First-principles data

Formula, Space group, System, Method, Remark, Effective carrier density derived from the magnitude of the averaged Hall coefficient at 295 K [×10²² cm⁻³], Hall mobility μH at 295 K per nanometer of mean free path [cm²/Vs]
cubic bismuth iridate, Fd-3m, r2SCAN lattice parameters and atomic positions, LAK + Boltzmann transport with a constant mean free path, the same calculation in r2SCAN missed its lab check, 1.42, 1.94